r2SCAN on HSE06 geometries predicts that a Cd dopant on a Ga site next to a Sc dopant on a Ga site in gallium nitride (charge 0, spin 1/2, about Cs symmetry, nucleus: Ga with 4 N at 1.93 to 1.95 Å, 1.95 Å from the atom with the most spin, mean of 2 alike) (remark: the isotropic part lacks core polarization; in a test radical the isotropic part was over 25% off the all-electron value) has an A_iso(⁶⁹Ga) of -73.3 MHz and a b(⁶⁹Ga) (axial hf term, A∥ = a + 2b) of 1.65 MHz.

PBEsol on HSE06 geometries gives a Mg dopant on a Ga site next to a S dopant on an O site in β-gallium oxide (charge 0, spin 1/2, on the O site with 3 Ga at a mean 1.91 Å and the Ga site with 6 O at a mean 2.00 Å, about C1 symmetry, nucleus: Ga with 6 O at 1.92 to 2.07 Å, 3.19 Å from the atom with the most spin) (remark: this charge is never the stable one; the isotropic part lacks core polarization) an A_iso(⁶⁹Ga) of -21.9 MHz and a b(⁶⁹Ga) (axial hf term, A∥ = a + 2b) of -0.30 MHz.

HSE06 predicts that a B dopant on a Ga site next to an As vacancy in gallium arsenide (charge 0, spin 1/2, about Cs symmetry, nucleus: Ga with 3 As at 2.50 to 2.62 Å and 1 Ga at 2.86 Å, 4.15 Å from the atom with the most spin, mean of 2 alike) (remark: this charge is never the stable one; rough, as it's sensitive to the k-mesh; the isotropic part lacks core polarization) has an A_iso(⁶⁹Ga) of 55.0 MHz and a b(⁶⁹Ga) (axial hf term, A∥ = a + 2b) of 1.43 MHz.